amorphous InGaZnO4 of low density (5.24 g/cm³), O atom (bonded to 3 In and 1 Zn; 3.85 Å from the defect) at an O vacancy (charge 0; the missing O was bonded to 2 In, 1 Ga and 1 Zn; nearest metals Ga at 1.6 Å, Zn at 1.7 Å, In at 2.5 Å, In at 3.2 Å and Ga at 3.8 Å) | DFT (r2SCAN) (remark: such values missed their lab check; a learned potential made the glass) | ¹⁷O quadrupolar coupling constant C_Q 2.36 MHz | ηQ 0.37
amorphous multicomponent oxide with In, Ga and Zn cations in a mole ratio of 1:2:1, O atom (bonded to 2 Ga and 1 Zn; 3.96 Å from the defect) at an O vacancy (charge 0; the missing O was bonded to 1 In and 2 Ga; nearest metals In at 1.6 Å, Ga at 1.7 Å, Ga at 2.1 Å, Ga at 3.5 Å and Ga at 3.7 Å) | LAK on r2SCAN geometries (remark: such values missed their lab check; a learned potential made the glass) | ¹⁷O quadrupolar coupling constant C_Q 2.95 MHz
amorphous multicomponent oxide with In, Ga and Zn cations in a mole ratio of 2:2:1, O atom (bonded to 2 In and 2 Ga; 2.98 Å from the defect) at interstitial H (charge +1; as a hydroxyl; nearest metals Ga at 2.5 Å, Zn at 2.6 Å, In at 2.8 Å, In at 2.8 Å and In at 3.0 Å) | HSE06 on r2SCAN geometries (remark: such values missed their lab check; a learned potential made the glass) | ¹⁷O quadrupolar coupling constant C_Q -3.41 MHz
amorphous multicomponent oxide with In, Ga and Zn cations in a mole ratio of 4:1:1, O atom (neighbours Zn at 2.04 Å (which has 4 O), In at 2.09 Å (5 O), Ga at 2.11 Å (5 O), In at 2.16 Å (6 O); 2.79 Å from the defect) at interstitial H (charge -1; as H on metal; nearest metals In at 1.9 Å, In at 2.1 Å, In at 2.9 Å, In at 3.0 Å and Zn at 3.4 Å) | HSE06 on r2SCAN geometries (remark: such values missed their lab check; a learned potential made the glass; usually not the lowest form at this charge) | ¹⁷O quadrupolar coupling constant C_Q -2.01 MHz | ηQ 0.70
indium gallium oxide (amorphous, 1 In per 1 Ga), O atom (bonded to 1 In and 2 Ga at 1.84 to 2.09 Å), no defects, quench #4 | HSE06 on r2SCAN geometries (remark: such values missed their lab check; a learned potential made the glass) | ¹⁷O quadrupolar coupling constant C_Q 5.93 MHz
amorphous multicomponent oxide with In, Ga and Zn cations in a mole ratio of 1:1:2, O atom (bonded to 2 In and 2 Zn at 1.96 to 2.15 Å), no defects, quench #6 | LAK on r2SCAN geometries (remark: such values missed their lab check; a learned potential made the glass) | ¹⁷O quadrupolar coupling constant C_Q -1.35 MHz
indium gallium oxide (amorphous, 1 In per 2 Ga), O atom (bonded to 4 Ga; 3.54 Å from the defect) at interstitial H (charge -1; as a hydroxyl; nearest metals Ga at 2.4 Å, In at 2.5 Å, In at 2.8 Å, Ga at 2.9 Å and Ga at 3.0 Å) | DFT (r2SCAN) (remark: such values missed their lab check; a learned potential made the glass; it may ionize in a larger cell; metals trap two of the electrons, and in HSE06 such forms are almost never as stable as charge +1) | ¹⁷O quadrupolar coupling constant C_Q 1.93 MHz | ηQ 0.64
amorphous multicomponent oxide with In, Ga and Zn cations in a mole ratio of 1:1:4, O atom (bonded to 1 Ga and 3 Zn; 2.86 Å from the defect) at an O vacancy (charge +2; the missing O was bonded to 1 In and 3 Zn; nearest metals Zn at 1.9 Å, Zn at 2.1 Å, In at 2.2 Å, Zn at 2.5 Å and Zn at 3.6 Å) | DFT (r2SCAN) (remark: such values missed their lab check; a learned potential made the glass; the sign means little, as η is near 1) | ¹⁷O quadrupolar coupling constant C_Q 3.00 MHz | ηQ 0.90
amorphous multicomponent oxide with In, Ga and Zn cations in a mole ratio of 2:1:2, O atom (bonded to 2 In, 1 Ga and 1 Zn; 2.71 Å from the defect) at an O vacancy holding one H (charge +1; as H on metal; the missing O was bonded to 2 Ga and 1 Zn; nearest metals Ga at 1.8 Å, Zn at 2.1 Å, Ga at 2.3 Å, Zn at 2.9 Å and In at 3.2 Å) | DFT (r2SCAN) (remark: such values missed their lab check; a learned potential made the glass) | ¹⁷O quadrupolar coupling constant C_Q -2.56 MHz | ηQ 0.64